Calculated properties

formula	case	functional	remark	squared amplitude of the normalized mass-weighted eigenvector on a nearby N atom (smaller value of 2 such atoms)
gallium mononitride	Si(Ga)-Li(Ga) associate, charge -1, Cs symmetry, local vibrational mode: the 3rd highest of 5 found about its light atoms	r2SCAN meta-GGA	further local modes may be missing; may lie within the host's longitudinal optical band	0.03